Crystal; Symmetry; Case; Theory; Calculated minimum vertical band gap [eV]
Zn2STe; R3m; (11-20) surface, 8.1 Å film; HSE06@PBE; 2.700